Computed values

ordered Hf<sub>0.75</sub>Ti<sub>0.25</sub>N (No. 166)
functional: r2SCAN
mean on site force constant (Hf): 240 N/m
mean on site force constant (Ti): 142 N/m
mean on site force constant (N): 212 N/m